First-principles data

compound  symmetry  case  theory  remark  result
ordered ZrS0.5Se1.5  Pmn21, no. 31  -  rVV10  -  hole effective mass mh* harmonically averaged over directions 0.285 m_0; Hill shear modulus 18.60 GPa; VRH Young's modulus 47.39 GPa; isotropic Poisson ratio (VRH) 0.274
K2HgSeTe  P21/m  -  r2SCAN-L  -  hole effective mass mh* harmonically averaged over directions 0.420 m_0
ordered Ga0.4Al0.6As0.6Sb0.4  I-4m2, no. 119  -  PBEsol  -  hole effective mass mh* harmonically averaged over directions 0.140 m_0; Hill shear modulus 34.69 GPa; VRH Young's modulus 87.75 GPa; elastic tensor component C11 115.2 GPa; elastic tensor component C12 24.83 GPa
Ga2TeSe4  C2/m  -  r2SCAN+D3(BJ)  -  hole effective mass mh* harmonically averaged over directions 0.512 m_0; Hill shear modulus 15.05 GPa; VRH Young's modulus 36.69 GPa; isotropic Poisson ratio (VRH) 0.219
ordered Ba0.5Sr0.5In2P2  P2/m, no. 10  -  r²SCAN  -  hole effective mass mh* harmonically averaged over directions 0.124 m_0; Hill shear modulus 35.70 GPa; VRH Young's modulus 88.02 GPa; energy relative to the composition-weighted average of SrIn2P2 and BaIn2P2 in their R-3m forms 4.524 meV per atom; isotropic Poisson ratio (VRH) 0.233; polycrystalline longitudinal sound velocity 4.568 km s⁻¹
ordered InSiTe0.5S2.5  -  free-standing 2D crystal  r²SCAN  -  hole effective mass mh* harmonically averaged over directions 0.565 m_0
BaAgCuS2 (barium silver copper sulfide)  Cmme, no. 67  -  BEEF-vdW  -  hole effective mass mh* harmonically averaged over directions 0.710 m_0
ordered Ba0.5Sr0.5PbO2  Cmmm, no. 65  -  LDA  doubtful: the gap is so narrow that the bands may be inverted  hole effective mass mh* harmonically averaged over directions 0.092 m_0
ordered Cs1.5Rb0.5AuP  Pm, no. 6  -  r²SCAN  -  hole effective mass mh* harmonically averaged over directions 1.018 m_0
ordered W0.5Mo0.5S1.5Se0.5  Pmn21, no. 31  -  rVV10  -  hole effective mass mh* harmonically averaged over directions 0.785 m_0
SrIn2SnO6  R-3  -  PBEsol  doubtful  hole effective mass mh* harmonically averaged over directions 2.248 m_0
ordered Cs0.2K0.8H  C2/m, no. 12  -  PBEsol  doubtful  hole effective mass mh* harmonically averaged over directions 1.379 m_0
MgAg2GeO4  I-4, no. 82  -  TASK  doubtful  hole effective mass mh* harmonically averaged over directions 2.847 m_0
AuAlS2 (gold aluminum sulfide)  P42/m, no. 84  -  mTASK  -  hole effective mass mh* harmonically averaged over directions 0.983 m_0
Sr5N2Se2  C2/m, no. 12  -  r²SCAN  -  hole effective mass mh* harmonically averaged over directions 1.679 m_0
ordered In0.75Ga0.25Te0.25Se0.75  Pm, no. 6  -  r2SCAN+D3(BJ)  -  hole effective mass mh* harmonically averaged over directions 0.228 m_0; energy relative to the composition-weighted average of In3GaSe4 and In3GaTe4 in their R3m forms 20.03 meV per atom
ZrTeS4  C2/m, no. 12  free-standing 2D crystal, 5 ML  r2SCAN+D3(BJ)  -  hole effective mass mh* harmonically averaged over directions 0.219 m_0
ordered Hf1.25Zr0.75N2O  Imm2, no. 44  -  PBEsol  doubtful: it relaxed to a cell whose proportions differ from the given one's by over 8%  hole effective mass mh* harmonically averaged over directions 0.558 m_0; Hill shear modulus 41.46 GPa; VRH Young's modulus 114.6 GPa; maximum zone-centre phonon frequency ω_max of the modelled cell 854.9 cm-1; energy relative to the composition-weighted average of Hf2N2O and Zr2N2O in their I4/mmm forms 0.586 meV per atom; isotropic Poisson ratio (VRH) 0.382
Na2LaYTeS3  Pm, no. 6  -  r²SCAN  doubtful  hole effective mass mh* harmonically averaged over directions 0.706 m_0
ordered Cs0.25Rb0.25K0.5NaSe  I4mm, no. 107  -  optB88-vdW  -  hole effective mass mh* harmonically averaged over directions 1.229 m_0; energy relative to the composition-weighted average of RbKNa2Se2 and CsKNa2Se2 in their P4mm forms 1.083 meV per atom
Cs6Ag3AuI2 (cesium silver gold iodide)  C2, no. 5  -  r²SCAN  doubtful  hole effective mass mh* harmonically averaged over directions 1.138 m_0
phosphonium bromide  P4/nmm, no. 129  free-standing 2D crystal, 1-layer  GLLB-SC  -  hole effective mass mh* harmonically averaged over directions 1.603 m_0
ordered Zr0.5Ti1.5Pd2InSb  C2, no. 5  -  HSE06  -  hole effective mass mh* harmonically averaged over directions 0.767 m_0
ordered CaTlSBr0.25Cl0.75  R3m, no. 160  -  vdW-DF-C09  -  hole effective mass mh* harmonically averaged over directions 0.621 m_0
ZnCd2In3P3Se3  Cm, no. 8  -  PBEsol  -  hole effective mass mh* harmonically averaged over directions 0.130 m_0; Hill shear modulus 25.14 GPa; VRH Young's modulus 66.32 GPa; maximum zone-centre phonon frequency ω_max of the modelled cell 341.7 cm-1; energy relative to the composition-weighted average of CdInPSe and ZnInPSe in their R3m forms -1.769 meV per atom; isotropic Poisson ratio (VRH) 0.319
ordered Ir2Te0.75S2.25  P1, no. 1  -  r²SCAN  -  hole effective mass mh* harmonically averaged over directions 0.530 m_0; energy relative to the composition-weighted average of Ir2S3 and Ir2Te3 in their Pbcn forms 133.6 meV per atom
BaScAuTe3 (barium scandium gold telluride)  Cmcm, no. 63  -  BEEF-vdW  doubtful: the gap is so narrow that the bands may be inverted  hole effective mass mh* harmonically averaged over directions 0.248 m_0
Sr4Mg2Bi3P (strontium magnesium bismuth phosphide)  Cm, no. 8  -  PBEsol  -  hole effective mass mh* harmonically averaged over directions 0.188 m_0; Hill shear modulus 19.22 GPa; VRH Young's modulus 48.66 GPa; maximum zone-centre phonon frequency ω_max of the modelled cell 250.9 cm-1; energy relative to the composition-weighted average of Sr2MgBi2 and Sr2MgP2 in their Cmc21 forms 18.14 meV per atom; isotropic Poisson ratio (VRH) 0.266
HfSn2S6 (hafnium tin sulfide)  C2/m, no. 12  -  rev-vdW-DF2  -  hole effective mass mh* harmonically averaged over directions 0.556 m_0
In2MnTeO8  Cmmm, no. 65  -  r2SCAN+rVV10  doubtful  hole effective mass mh* harmonically averaged over directions 5.255 m_0
CdZn3S2Te2  P3m1  -  r²SCAN  -  hole effective mass mh* harmonically averaged over directions 0.293 m_0
CaMgS2 (calcium magnesium sulfide)  Cmcm, no. 63  -  WC  -  hole effective mass mh* harmonically averaged over directions 0.507 m_0